DFT results

optB88-vdW//rev-vdW-DF2 run on loss of one H atom from adsorbed BHCl to the Mo(321) surface, leaving BCl* and H* (remark: not checked against measurements) finished: ΔE of reaction with adsorbates at infinite separation = -0.60 eV
optB88-vdW//rev-vdW-DF2 run on loss of one O atom from adsorbed OSiO to the Rh(211) surface, leaving SiO* and O* (remark: not checked against measurements) finished: ΔE of reaction with adsorbates at infinite separation = 0.30 eV
rev-vdW-DF2 run on loss of one H atom from adsorbed Ir(CH₂CHCH₂) to the Ir(211) surface, leaving Ir(CH₂CCH₂)* and H* (remark: this method puts whole depositions too far uphill) finished: ΔE of reaction with adsorbates at infinite separation = -0.18 eV
rev-vdW-DF2 run on elementary step Si(CH₃)(OC(CF₃)(CHC(CF₃)(O)))* → SiOC(CF₃)(CHC(CF₃)(O))* + CH₃* over Ru(0001) (remark: not checked against measurements) finished: ΔE of reaction with adsorbates at infinite separation = 0.28 eV